{"compound": "tetragonal Sn3AlCa4", "space_group": "I4/mcm, No. 140", "system": "(101) surface, 10.6-Å-thick slab", "method": "r²SCAN", "surface energy per unit area [J/m^2]": 0.8}
{"compound": "rhombohedral Ni5Pt3", "space_group": "R3m, No. 160", "system": "(11-20) surface, 4.0-Å-thick slab", "method": "r²SCAN", "remark": "doubtful: it includes the strain energy of another functional's geometry", "surface energy per unit area [J/m^2]": 2.2}
{"compound": "NiTe", "space_group": "R3m", "system": "(11-20) surface, 5.2 Å film", "method": "r2SCAN+rVV10+SOC", "remark": "doubtful: it includes the strain energy of another functional's geometry", "surface energy per unit area [J/m^2]": 0.7}
{"compound": "tetragonal GaIn6Ca", "space_group": "P4/mmm, No. 123", "method": "OFR2", "DOS within ~0.4 eV of E_F [states/eV per atom]": 0.445}
{"compound": "rhombohedral Sn4CuCo2", "space_group": "R-3m, No. 166", "method": "MACE-MPA-0 (machine-learned potential)", "remark": "without LO-TO splitting", "highest-frequency Γ mode without LO–TO splitting [cm^-1]": 200}
{"compound": "wurtzite magnesium telluride", "space_group": "P63mc, No. 186", "system": "Fe at the Mg position (FeMg), 1/24 substitution", "method": "r²SCAN", "net spin magnetization integrated over the cell [μ_B]": 4, "maximum local spin moment [μ_B]": 3.508}
{"compound": "tetragonal MnNb8", "space_group": "I4/mmm, No. 139", "method": "HSE06", "calculated band gap E_g [eV]": 0.0}
{"compound": "γ-copper(I) iodide", "system": "(110) surface, 8.4-Å-thick slab", "method": "BLYP", "calculated band gap E_g [eV]": 1.8, "experiment": "bulk CuI (sphalerite, F-43m): band gap 2.95 eV (298 K, direct)"}